First-principles data

| formula | system | theory | remark | quadrupole coupling C_Q of ¹⁷O [MHz] | field-gradient asymmetry η |
|---|---|---|---|---|---|
| amorphous InGaZnO4 (cooled at 3 K/ps) | O atom (bonded to 1 In, 2 Ga and 1 Zn at 1.86 to 2.35 Å), defect-free, quenched sample 7 | r²SCAN | such values missed their lab check; a learned potential made the glass | 2.91 | 0.64 |